a (110)-oriented intermetallic Mn2CoPd surface (P4/mmm, no. 123) (thickness t = 6.2 Å) was studied in r²SCAN, where its mean density of states in a window of roughly ±0.2 eV centred on EF equals 0.549 states/eV per atom, its DOS spin polarization near EF equals -2.69 % and its highest spin magnetic moment among all atomic sites equals 3.974 Bohr magnetons. The (110) surface of platinum nickel silicide (PtNiSi2) (P4mm, no. 99) (thickness t = 4.6 Å) was studied in LDA, where its mean density of states in a window of roughly ±0.2 eV centred on EF equals 0.245 states/eV per atom. a (001)-oriented rock-salt hafnium(IV) carbide surface (thickness t = 9.2 Å) was studied in WC, where its mean density of states in a window of roughly ±0.2 eV centred on EF equals 0.139 states/eV per atom. Within GGA-PBE, a (100)-oriented anti-ThCr2Si2-type La2BiO2 surface (thickness t = 4.1 Å) is found to have a mean density of states in a window of roughly ±0.2 eV centred on EF of 0.434 states/eV per atom. The (11-20) surface of rubidium cadmium arsenide (RbCd4As3) (R-3m, no. 166) (thickness t = 6.7 Å) was studied in GGA-PBEsol (remark: doubtful), where its mean density of states in a window of roughly ±0.2 eV centred on EF equals 0.142 states/eV per atom. A 2D slab of VSnSSe3 (Cm, no. 8) (2 ML) was studied in PBE+D3(BJ), where its mean density of states in a window of roughly ±0.2 eV centred on EF equals 0.471 states/eV per atom, its DOS spin polarization near EF equals 52.10 % and its highest spin magnetic moment among all atomic sites equals 0.937 Bohr magnetons. Within LDA, ordered NiSe0.5S0.5 (P-6m2, no. 187) is found to have a mean density of states in a window of roughly ±0.2 eV centred on EF of 0.664 states/eV per atom and an average Fermi velocity of 3.607 10⁵ m/s. C40 TaSi2 (P6422) was studied in GGA-PBE, where its mean density of states in a window of roughly ±0.2 eV centred on EF equals 0.338 states/eV per atom. Sn3GeSi2 (Imm2, no. 44) was studied in PBE+D3(BJ) (remark: doubtful), where its mean density of states in a window of roughly ±0.2 eV centred on EF equals 0.065 states/eV per atom. The (0001) surface of hcp Ag (P63/mmc) (9.5 Å film) was studied in GGA-PBE, where its mean density of states in a window of roughly ±0.2 eV centred on EF equals 0.304 states/eV per atom. Within r²SCAN, a (100)-oriented TiVGe2Si2 surface (C2, no. 5) (thickness t = 6.2 Å) is found to have a mean density of states in a window of roughly ±0.2 eV centred on EF of 0.627 states/eV per atom. Within revPBE, the (110) surface of B2 NiAl (Pm-3m) (4.1 Å film) is found to have a mean density of states in a window of roughly ±0.2 eV centred on EF of 0.744 states/eV per atom. When FePd (CuAuI type, P4/mmm) is measured, the ordered moment is 2.85 μB (for Fe). Within GGA-PBEsol, iron palladium (R-3m, no. 166) is found to have a mean density of states in a window of roughly ±0.2 eV centred on EF of 0.948 states/eV per atom, an average Fermi velocity of 3.609 10⁵ m/s, a DOS spin polarization near EF of -69.40 % and a highest spin magnetic moment among all atomic sites of 2.959 Bohr magnetons. Within GGA-PBE, a (001)-oriented fcc copper surface (thickness t = 7.1 Å) is found to have a mean density of states in a window of roughly ±0.2 eV centred on EF of 0.320 states/eV per atom. Within GGA-PBE, lithium nickel phosphide (LiNiP) (P4/nmm, no. 129) is found to have a mean density of states in a window of roughly ±0.2 eV centred on EF of 0.703 states/eV per atom. a (100)-oriented intermetallic LaPd2Al2 surface (P4/nmm, no. 129) (thickness t = 4.4 Å) was studied in GGA-PBE, where its mean density of states in a window of roughly ±0.2 eV centred on EF equals 0.665 states/eV per atom.